DFT results

a freestanding ZrO2 membrane with (100) faces and 6 cation layers, derived from the polar oIII polymorph (Pca2_1) (lutetium substituted for zirconium in the outermost cation layer, 2 Lu and 1 oxygen vacancy per 51 Å² (1×2) cell, bare surfaces, polar axis along c) was studied in r2SCAN on r2SCAN+rVV10 geometries (remark: the same calculation in r2SCAN+rVV10 missed its lab check; the doped film is only metastable; the doped film is only metastable with the dopants in the middle; includes a rearrangement of a face with the dopants in the middle), where its E_seg of Lu from mid-film, negative = favorable equals -0.236 eV per Lu.